Calculated properties

Formula; Space group; Theory; Remark; Result
Cs2Pd3ScF12; R-3m, rhombohedral; r²SCAN; -; "nearest neighbours (Sc–F) 2.01 Å; nearest neighbours (Pd–F) 2.08 Å; nearest neighbours (Cs–F) 3.23 Å"
NiCo2O6; C2/m; r2SCAN+U+rVV10; -; largest spin moment within a sphere 1.03 μB
MgPd4Pt4; I4/mmm, tetragonal; r²SCAN; -; "colour CIELAB (L*) 87; colour CIELAB (a*) 2; colour CIELAB (b*) 5; colour CIELAB (C*) 5"
CaLaCuGe3; Fmmm, orthorhombic; r²SCAN; -; "quadrupole coupling size (La) 10.2 MHz; highest NQR line (La) 2.18 MHz; field gradient Vzz (Cu) 3.22 ×10²¹ V/m²; field gradient's asymmetry (Cu) 0.21; quadrupole coupling size (Cu) 17.1 MHz; highest NQR line (Cu) 8.63 MHz"
Sc2IrCuGa4; Amm2, orthorhombic; r²SCAN; metallic, and in good metals electrons carry most of the heat; "bulk over shear modulus 1.96; longitudinal sound speed 5.09 km/s; transverse sound speed 2.80 km/s; mean sound speed 3.13 km/s; Debye temperature 367 K; minimum lattice thermal conductivity 0.93 W/(m K)"
Ni5CoBr12; C2/m, monoclinic; r2SCAN+U+rVV10; -; mean spins with what they induce (Co) 3 μB
Cs2NpF8; I4/mmm; HSE06; -; calculated band gap 3.23 eV
ZnTi4N2S; P-6m2, hexagonal; r²SCAN; -; "states at the Fermi level per eV per atom of its element (Zn 3d) 0.014; states at the Fermi level per eV per atom of its element (Ti 3d) 0.88; states at the Fermi level per eV per atom of its element (N 2p) 0.035; states at the Fermi level per eV per atom of its element (S 3p) 0.071"